Simulation summary

We ran HSE on C14H21NO4 [P-1] and found that its computed energy gap is 3.6 eV.